Simulation summary

With PBEsol, we obtain for a Fe$_{W}$ center in WSiC$_{2}$ (space group P3m1) (25% Fe doping) a density of states within about 0.4 eV of the Fermi level of 0.350 states/eV per atom, a spin polarisation near the Fermi level of -13.48 %, a net spin moment of the cell of 1.621 μB and a largest spin moment on one atom of 1.547 μB.
With LDA, we obtain for CuIn2S4 (space group I41/amd) (remark: doubtful) a density of states within about 0.4 eV of the Fermi level of 0.525 states/eV per atom.
Calculations on an As$_{Te}$ center in moncheite (platinum ditelluride) (1 out of 18) with PBE yield a density of states within about 0.4 eV of the Fermi level of 0.363 states/eV per atom.
With PBEsol, we obtain for a Mn$_{Co}$ center in CoNi$_{3}$Si$_{4}$ (space group Pm) (ε$_{biaxial}$ = +2%, strain plane (100) in the ordered-cell basis, doping level 1/4) a density of states within about 0.4 eV of the Fermi level of 0.326 states/eV per atom, a spin polarisation near the Fermi level of -3.02 %, a net spin moment of the cell of 0.686 μB and a largest spin moment on one atom of 0.603 μB.
With LDA, we obtain for TaTiSi$_{2}$ (space group Pmmm) a density of states within about 0.4 eV of the Fermi level of 0.542 states/eV per atom.
Calculations on a N$_{i}^{×}$ center in platinum (Pt) (space group Fm$\bar{3}$m) (supercell of 27 atoms) with AM05 yield a density of states within about 0.4 eV of the Fermi level of 1.343 states/eV per atom.
With r2SCAN, we obtain for a neutral Sb vacancy in La4Sb3 (space group I-43d) (28-atom cell) a density of states within about 0.4 eV of the Fermi level of 0.991 states/eV per atom.
With PBE, we obtain for Ta$_{3}$Hf$_{3}$Ti$_{2}$Si$_{8}$ (space group Pmm2) a density of states within about 0.4 eV of the Fermi level of 0.521 states/eV per atom.